| Compound | Space group | Case | Theory | Remark | Result |
|---|---|---|---|---|---|
| VTaC2 | - | (11-20) film, about 9 Å thick ({110} on the underlying cubic axes), with Mo for the outermost V | PBE | - | average nearest-neighbour interatomic distance 2.110 Å; out-of-plane distance between the outermost atoms 7.854 Å; nearest-neighbor distance between a substituted site and the rest of the film 2.017 Å |
| ordered Zr0.5Ti0.5Si2(110) surface | C2/m | 7.0 Å thick | PBEsol | - | average nearest-neighbour interatomic distance 2.471 Å; z_max − z_min of the slab's atomic positions 6.075 Å; shortest interatomic distance 2.353 Å |
| w-InN(11-20) surface | - | 5.3 Å thick | PBEsol | - | average nearest-neighbour interatomic distance 2.093 Å; z_max − z_min of the slab's atomic positions 3.641 Å; shortest interatomic distance 2.066 Å |
| MgPb3 | P-6m2 | (11-20) surface, 5.3 Å film | PBE | - | average nearest-neighbour interatomic distance 3.179 Å; z_max − z_min of the slab's atomic positions 3.242 Å; shortest interatomic distance 3.085 Å |
| bcc Mo(001) surface | - | 6.3 Å thick | PBE | - | average nearest-neighbour interatomic distance 2.612 Å; z_max − z_min of the slab's atomic positions 4.421 Å; shortest interatomic distance 2.612 Å |
| AlB2-type LuB2 | P6/mmm | (11-20) surface, 6.4 Å film | r2SCAN | - | average nearest-neighbour interatomic distance 2.001 Å; z_max − z_min of the slab's atomic positions 5.223 Å; shortest interatomic distance 1.649 Å |
| Ge2NiPt(010) surface | Pmc21 | 6.1 Å thick | PBE | - | average nearest-neighbour interatomic distance 2.425 Å; z_max − z_min of the slab's atomic positions 4.623 Å; shortest interatomic distance 2.414 Å |
| As2BaCu2(100) surface | I4/mmm | 8.4 Å thick | PBEsol | - | average nearest-neighbour interatomic distance 2.556 Å; z_max − z_min of the slab's atomic positions 6.709 Å; shortest interatomic distance 2.350 Å |
| B2 OsZr(110) surface | - | 9.3 Å thick | PBE | - | average nearest-neighbour interatomic distance 2.769 Å; z_max − z_min of the slab's atomic positions 7.003 Å; shortest interatomic distance 2.692 Å |
| ordered Ge0.5Si0.5O2(010) surface | P21/c | 8.7 Å thick | PBE | - | average nearest-neighbour interatomic distance 1.777 Å; z_max − z_min of the slab's atomic positions 8.454 Å; shortest interatomic distance 1.717 Å |
| TaNbRu2 | P4/mmm | (110) surface, 6.5 Å film | PBE | - | average nearest-neighbour interatomic distance 2.667 Å; z_max − z_min of the slab's atomic positions 4.485 Å; shortest interatomic distance 2.619 Å |
| Al4TaTi(010) surface | Amm2 | 5.9 Å thick | PBE | - | average nearest-neighbour interatomic distance 2.760 Å; z_max − z_min of the slab's atomic positions 4.136 Å; shortest interatomic distance 2.696 Å |
| AlAs3GaIn(11-20) surface | P3m1 | 6.2 Å thick | PBEsol | - | average nearest-neighbour interatomic distance 2.482 Å; z_max − z_min of the slab's atomic positions 4.855 Å; shortest interatomic distance 2.438 Å |
| Ga2NAs | R3m | (11-20) surface, 5.4 Å film | PBEsol | - | average nearest-neighbour interatomic distance 2.041 Å; z_max − z_min of the slab's atomic positions 4.530 Å; shortest interatomic distance 1.869 Å |
| C3Nb2Ta(001) surface | I4/mmm | 13.5 Å thick | PBE | - | average nearest-neighbour interatomic distance 2.181 Å; z_max − z_min of the slab's atomic positions 11.27 Å; shortest interatomic distance 2.080 Å |
| ordered GaP0.5As0.25Sb0.25(11-20) surface | R3m | 6.1 Å thick | r2SCAN | - | average nearest-neighbour interatomic distance 2.393 Å; z_max − z_min of the slab's atomic positions 4.941 Å; shortest interatomic distance 2.317 Å |
| AlGeNa(100) surface | P4/nmm | 8.4 Å thick | PBE | - | average nearest-neighbour interatomic distance 2.757 Å; z_max − z_min of the slab's atomic positions 6.341 Å; shortest interatomic distance 2.509 Å |
| CoCu2(110) surface | I4/mmm | 6.9 Å thick | PBEsol | - | average nearest-neighbour interatomic distance 2.392 Å; z_max − z_min of the slab's atomic positions 5.229 Å; shortest interatomic distance 2.294 Å |
| AlGaAs2 | Cm | (010) surface, 6.0 Å film | LDA | - | average nearest-neighbour interatomic distance 2.419 Å; z_max − z_min of the slab's atomic positions 4.414 Å; shortest interatomic distance 2.394 Å |
| HfWVC3 | P3m1 | (11-20) surface, 4.7 Å film | PBE | - | average nearest-neighbour interatomic distance 2.083 Å; z_max − z_min of the slab's atomic positions 3.224 Å; shortest interatomic distance 1.986 Å |
| AlMnY(100) surface | P4/nmm | 4.2 Å thick | PBEsol | doubtful | average nearest-neighbour interatomic distance 2.370 Å; z_max − z_min of the slab's atomic positions 2.530 Å; shortest interatomic distance 2.291 Å |
| B4Mo(110) surface | Immm | 5.1 Å thick | PBE | - | average nearest-neighbour interatomic distance 1.806 Å; z_max − z_min of the slab's atomic positions 3.107 Å; shortest interatomic distance 1.692 Å |
| As2MoV(10-10) surface | P-3m1 | 5.7 Å thick | PBE | - | average nearest-neighbour interatomic distance 2.542 Å; z_max − z_min of the slab's atomic positions 4.827 Å; shortest interatomic distance 2.530 Å |
| hexagonal SnTi3(0001) surface | - | 9.5 Å thick | PBE | - | average nearest-neighbour interatomic distance 2.810 Å; z_max − z_min of the slab's atomic positions 7.715 Å; shortest interatomic distance 2.771 Å |
| Ga2In4S3Se3 | - | 2D sheet | PBEsol | - | average nearest-neighbour interatomic distance 2.476 Å; out-of-plane distance between the outermost atoms 5.264 Å; a-axis lattice constant 3.819 Å; cell parameter along the b axis 19.91 Å; average distance from In to its 4 nearest neighbors 2.592 Å; average distance from Ga to its 4 nearest neighbors 2.483 Å |
| Zr5Te4 | I4/m | (110) surface, 22.8 Å film | r2SCAN | - | average nearest-neighbour interatomic distance 2.936 Å; z_max − z_min of the slab's atomic positions 20.50 Å; shortest interatomic distance 2.898 Å |
| InSe(010) surface | Pnnm | 5.6 Å thick | PBE | - | average nearest-neighbour interatomic distance 2.800 Å; z_max − z_min of the slab's atomic positions 3.031 Å; shortest interatomic distance 2.800 Å |
| NiPt | - | (110)-oriented film, ~12 Å thick ({100} of the parent cubic lattice), outermost Pt replaced by Si | PBE | - | average nearest-neighbour interatomic distance 2.510 Å; out-of-plane distance between the outermost atoms 9.425 Å; nearest-neighbor distance between a substituted site and the rest of the film 2.369 Å |
| FeSi2V(100) surface | P21 | 4.6 Å thick | PBEsol | doubtful | average nearest-neighbour interatomic distance 2.243 Å; z_max − z_min of the slab's atomic positions 2.704 Å; shortest interatomic distance 2.181 Å |
| C3Si5 | R3m | (11-20) surface, 6.4 Å film | PBE | - | average nearest-neighbour interatomic distance 1.837 Å; z_max − z_min of the slab's atomic positions 6.514 Å; shortest interatomic distance 1.362 Å |
| CoIn(110) surface | Pm-3m | 17.4 Å thick | PBEsol | - | average nearest-neighbour interatomic distance 2.631 Å; z_max − z_min of the slab's atomic positions 15.61 Å; shortest interatomic distance 2.549 Å |
| Nb2SnV(010) surface | Ama2 | 7.3 Å thick | PBE | - | average nearest-neighbour interatomic distance 2.572 Å; z_max − z_min of the slab's atomic positions 7.278 Å; shortest interatomic distance 2.397 Å |